Calculations on the reaction MoCl5 → MoCl4* + Cl* at a full inhibitor layer of 3-hexyne (bound by hexyne → C6H9* + ½ H2; 3.2 per nm²), less one molecule per cell, on Ru (0001), bare (lateral cell area 1.57 nm², under 10 Pa of gas) with transition-state theory on rev-vdW-DF2//r²SCAN+rVV10 (remark: not checked against measurements; an unconfirmed saddle; with estimated vibrations) yield a log10 of the reaction probability at 400 °C of 0.0.
Calculations on the reaction Mo(PhEt)2 → C16H19Mo* + H* (by C-H scission; Mo(PhEt)2 = bis(ethylbenzene)molybdenum) at a full inhibitor layer of pyridine (bound by pyridine → C5H4N* + ½ H2; 4.6 per nm²) on Mo (110), bare (lateral cell area 1.54 nm², under 10 Pa of gas) with transition-state theory on rev-vdW-DF2//r²SCAN+rVV10 (remark: not checked against measurements; a structure isn't fully relaxed; with estimated vibrations) yield a log10 of the reaction probability at 250 °C of -16.5.
With transition-state theory on r²SCAN+rVV10, we obtain for the reaction PhSH → SPh* + H* (by S-H scission; PhSH = benzenethiol) on W (110), bare (lateral cell area 1.13 nm², under 10 Pa of gas) (remark: this method missed its lab check on sticking probabilities; an upper limit; no saddle was found) a log10 of the reaction probability at 250 °C of 0.0.
Calculations on the gas-phase reaction Al(CH3)3 + Si(OCH3)(OSiH3)3 → Al(OSi(OSiH3)3)(CH3)2 + C2H6 (second reactant: a molecular model of a methoxy group; surface modeled: silica) with transition-state theory with Eckart tunneling on ωB97M-V//ωB97X-D3(BJ) (remark: not checked against measurements) yield a log10 of the ratio of reaction rate to collision rate at 100 °C in the high-pressure limit of -30.4, a log10 of the ratio of reaction rate to collision rate at 200 °C in the high-pressure limit of -25.3, a log10 of the ratio of reaction rate to collision rate at 300 °C in the high-pressure limit of -22.0 and a log10 of the ratio of reaction rate to collision rate at 400 °C in the high-pressure limit of -19.6.
With transition-state theory on ωB97M-V//r²SCAN+rVV10, we obtain for the reaction O-H* + Mo(NtBu)2(NMe2)2 → O-Mo(NtBu)2(NMe2)* + HNMe2 (Mo(NtBu)2(NMe2)2 = bis(tert-butylimido)bis(dimethylamido)molybdenum) on a-Ta2O5 with an OH site density of 4.7 sites/nm² (lateral cell area 1.27 nm², under 10 Pa of gas) (remark: r2SCAN+rVV10 missed its lab check on sticking probabilities; a lower, reacted state exists; an upper limit; no saddle was found; one patch of a glass that a learned potential made; the slab has a lower form) a log10 of the reaction probability at 250 °C of 0.0.
With transition-state theory with Eckart tunneling on ωB97M-V//ωB97X-D3(BJ), we obtain for the gas-phase reaction Al(CH3CH(CH3)O)(CH3)2 + HOSiH2OSiH2OH → Al(OSiH2OSiH2OH)(CH3CH(CH3)O)(CH3) + CH4 (second reactant: a molecular model of a pair of neighbouring silanols; surface modeled: silica) (remark: not checked against measurements; a proton relay through the neighboring OH wasn't searched, and can be far lower; overstated, as the saddle lies below the reactants) a log10 of the ratio of reaction rate to collision rate at 100 °C in the high-pressure limit of -1.2, a log10 of the ratio of reaction rate to collision rate at 200 °C in the high-pressure limit of -2.7, a log10 of the ratio of reaction rate to collision rate at 300 °C in the high-pressure limit of -3.7 and a log10 of the ratio of reaction rate to collision rate at 400 °C in the high-pressure limit of -4.4.
With transition-state theory with Eckart tunneling on ωB97M-V//ωB97X-D3(BJ), we obtain for the gas-phase oxidative addition Ru(chd)(CO)2 + SiH2Cl2 → Ru(SiH2Cl)(chd)Cl(CO)2 (chd: 1,3-cyclohexadiene) (remark: this method missed its lab check on rates; part of the path wasn't followed, so the barrier may be higher; overstated, as the saddle lies below the reactants; may be far slower at low pressure) a log10 of the ratio of reaction rate to collision rate at 100 °C in the high-pressure limit of -4.4, a log10 of the ratio of reaction rate to collision rate at 200 °C in the high-pressure limit of -4.9, a log10 of the ratio of reaction rate to collision rate at 300 °C in the high-pressure limit of -5.2 and a log10 of the ratio of reaction rate to collision rate at 400 °C in the high-pressure limit of -5.4.
With transition-state theory with Eckart tunneling on ωB97M-V//ωB97X-D3(BJ) (ωB97X-V for some structures), we obtain for the gas-phase reaction WCl5 + cyclo[CH2SiH2CH2SiH2] → W(CH2SiH2CH2SiH2Cl)Cl4 (second reactant: a molecular model of a carbosilane ring of two Si; surface modeled: a low-k organosilicate) (remark: not checked against measurements; strong spin-orbit coupling is left out) a log10 of the ratio of reaction rate to collision rate at 100 °C in the high-pressure limit of -15.4, a log10 of the ratio of reaction rate to collision rate at 200 °C in the high-pressure limit of -13.3, a log10 of the ratio of reaction rate to collision rate at 300 °C in the high-pressure limit of -11.9 and a log10 of the ratio of reaction rate to collision rate at 400 °C in the high-pressure limit of -10.9.
With transition-state theory on rev-vdW-DF2//r²SCAN+rVV10, we obtain for the reaction [C4H9O3P]H* + Hf(OtBu)4 → [C4H9O3P]Hf(OtBu)3* + tBuOH (Hf(OtBu)4 = tetrakis(tert-butoxo)hafnium) at a full inhibitor layer of butylphosphonic acid (bound by BuPO3H2 + OH* → PC4H10O3* + H2O; 3.4 per nm²), less one molecule per cell, on a-SiO2 with an OH site density of 4.1 sites/nm² (lateral cell area 1.45 nm², under 10 Pa of gas) (remark: not checked against measurements; an upper limit; one patch of a glass that a learned potential made; the slab has a lower form; with estimated vibrations) a log10 of the reaction probability at 250 °C of 0.0.
With transition-state theory with Eckart tunneling on ωB97M-V//ωB97X-D3(BJ), we obtain for the gas-phase protolysis Mo(N(CH3)2)4 + HCl → Mo(N(CH3)2)3Cl + HN(CH3)2 (remark: this method missed its lab check on rates; overstated, as the saddle lies below the reactants) a log10 of the ratio of reaction rate to collision rate at 100 °C in the high-pressure limit of -1.6, a log10 of the ratio of reaction rate to collision rate at 200 °C in the high-pressure limit of -1.8, a log10 of the ratio of reaction rate to collision rate at 300 °C in the high-pressure limit of -1.9 and a log10 of the ratio of reaction rate to collision rate at 400 °C in the high-pressure limit of -2.0.
Calculations on the reaction OH* + BuSH → SBu* + H2O (BuSH = butanethiol) on hexagonal-phase La2O3(0001) hydroxylated to 10.0 OH groups/nm² (lateral cell area 1.20 nm², under 10 Pa of gas) with transition-state theory on optB88-vdW//r²SCAN+rVV10 (remark: r2SCAN+rVV10 missed its lab check on sticking probabilities; an upper limit; no saddle was found; the slab has a lower form; the surface has many forms, and lower ones may exist) yield a log10 of the reaction probability at 250 °C of -0.2.
Calculations on the gas-phase reaction Ru(C2H5)Cp(CO)2 + Si(NH2)4 → Ru(NHSi(NH2)3)Cp(CO)2 + C2H6 (second reactant: a molecular model of an amino group; surface modeled: silicon nitride) with transition-state theory with Eckart tunneling on ωB97M-V//ωB97X-D3(BJ) (remark: not checked against measurements; another of the model's groups binds in the highest saddle, which may lie too low) yield a log10 of the ratio of reaction rate to collision rate at 100 °C in the high-pressure limit of -29.4, a log10 of the ratio of reaction rate to collision rate at 200 °C in the high-pressure limit of -24.8, a log10 of the ratio of reaction rate to collision rate at 300 °C in the high-pressure limit of -21.7 and a log10 of the ratio of reaction rate to collision rate at 400 °C in the high-pressure limit of -19.5.
Calculations on the reaction MoCl5 → MoCl4* + Cl* on bare NiAl(110) (0.92 nm² cell, gas at 10 Pa) with transition-state theory on rev-vdW-DF2//r²SCAN+rVV10 (remark: this method missed its lab check on sticking probabilities; a higher saddle may lie on the way; an upper limit; no saddle was found) yield a log10 of the reaction probability at 250 °C of 0.0.
Calculations on the gas-phase ligand exchange WF6 + AlI3 → WF5I + AlFI2 with transition-state theory with Eckart tunneling on ωB97M-V//ωB97X-D3(BJ) (ωB97X-V for some structures) (remark: not checked against measurements; part of the path wasn't followed, so the barrier may be higher) yield a log10 of the ratio of reaction rate to collision rate at 100 °C in the high-pressure limit of -8.8, a log10 of the ratio of reaction rate to collision rate at 200 °C in the high-pressure limit of -7.9, a log10 of the ratio of reaction rate to collision rate at 300 °C in the high-pressure limit of -7.4 and a log10 of the ratio of reaction rate to collision rate at 400 °C in the high-pressure limit of -7.0.
Calculations on the reaction O-H* + SiHCl3 → O-SiHCl2* + HCl on amorphous Si2N2O (1.7 NH2/nm², 3.4 OH/nm², 3.4 NH/nm²) (lateral cell area 1.18 nm², under 10 Pa of gas) with transition-state theory on ωB97M-V//r²SCAN+rVV10 (remark: r2SCAN+rVV10 missed its lab check on sticking probabilities; its edge-sharing tetrahedra may be unusually reactive; one patch of a glass that a learned potential made; the slab has a lower form) yield a log10 of the reaction probability at 250 °C of -4.6.
With transition-state theory on HSE06-D3(BJ)//r²SCAN+rVV10, we obtain for the reaction N-H* + TiBr4 → N-TiBr3* + HBr on amorphous Si3N4 with 4.3 NH2 and 4.3 NH per 100 Å² of surface (lateral cell area 1.16 nm², under 10 Pa of gas) (remark: r2SCAN+rVV10 missed its lab check on sticking probabilities; its edge-sharing tetrahedra may be unusually reactive; one patch of a glass that a learned potential made; the saddle may be that of another motion; the slab has a lower form) a log10 of the reaction probability at 250 °C of 0.0.